Crystal, Symmetry, Case, Theory, Remark, Result
CsTeSe3, P21/c, "(001) surface, 13.1 Å film", PBEsol, -, surface energy 0.2 J/m2
In2SiS3, P-1, "sheet, 1 layer", r2SCAN+rVV10, doubtful: it includes the strain energy of another functional's geometry, formation energy -0.5 eV/atom
Sc₃Ru₃Ge₂Si, P6̄2m, "(101̄0) surface, film thickness 17.9 Å", r2SCAN, -, density of states within about 0.2 eV of the Fermi level 0.370 states/eV per atom
Ruddlesden-Popper Ba2SnO4, I4/mmm, "Cd substituting for Sn, 1 in 5", r2SCAN, -, net spin moment of the cell 2 μB; largest spin moment on one atom 0.314 μB
GeSeS, Pc, -, B3PW91, -, calculated band gap 2.9 eV
NbMo₂Se₆, -, atomically thin sheet, r2SCAN+D3(BJ), -, electron affinity 5.4 eV
Sc₃Cu, Pnma, "(001) surface, film thickness 9.0 Å", HSE06, -, calculated band gap 0.0 eV
ordered Sr₀.₂₅Ca₀.₇₅Mg, P4/mmm, "neutral Sr antisite on the Mg site (SrMg), 32 atoms per supercell", r2SCAN, -, largest shift of a host atom 0.199 Å